Crystal, Symmetry, Functional, Remark, Formation energy [eV/atom], observed
LaGaSe2, "P2_1, no. 4", optB88-vdW, -, -1.5, -
Na4Br3Cl, Pm-3m, PBEsol, -, -1.7, -
Ga2Se3, "C2/m, no. 12", rVV10, -, -0.5, "Ga2Se3 (cubic, F-43m): formation enthalpy -408.8 kJ/mol (298 K)"
LuAuSi, "P6_3mc, no. 186", vdW-DF2, doubtful: it includes the strain energy of another functional's geometry, -0.5, -
In3Al2As3P2, R3m, PET-OMat-S+D3(BJ) (machine-learned potential), -, -0.3, -
Ru2Si3, "I4/mmm, no. 139", r2SCAN+D3(BJ), -, -0.4, -
W6AlSi, Pm-3, SevenNet-0 (machine-learned potential), -, -0.2, -
In4Se3S3, "Cm, no. 8", PET-MAD-S 1.6+D3(BJ) (machine-learned potential), -, -0.7, -